We ran ωB97M-V/SMD//B3LYP-D4 on the intermediate minimum along the reaction coordinate for Al–N scission by HCl in the water-solvated AlN model cluster AlF$_{2}$(H$_{2}$O)-NHAl(OH)$_{2}$(H$_{2}$O) (3 further explicit waters, etchant at 1 mol/L, its parts already together, a path on which the metal first binds the new group; at this point: with the bond whole and a new group other than water on the metal) and found that its Wiberg index of the scissile Al–N bond to the leaving group is 0.41, its intrinsic atomic orbital (IAO) charge on the Al center is 1.36 e, its IAO charge on the leaving N is -1.03 e and its Al-Cl WBO (newly formed bond) is 0.60. We ran ωB97M-V/SMD//B3LYP-D4 on the first transition state for Al–N bond cleavage in Al(OH)$_{2}$(H$_{2}$O)-NH$_{2}$ (AlN cluster model) by H$_{3}$PO$_{4}$ in water (3 further explicit waters, etchant at 1 mol/L, a path on which the metal first binds the new group; at this point: Al-O forms) and found that its Wiberg index of the scissile Al–N bond to the leaving group is 0.42, its intrinsic atomic orbital (IAO) charge on the Al center is 1.56 e, its IAO charge on the leaving N is -0.82 e and its WBI of the forming Al–O bond is 0.12.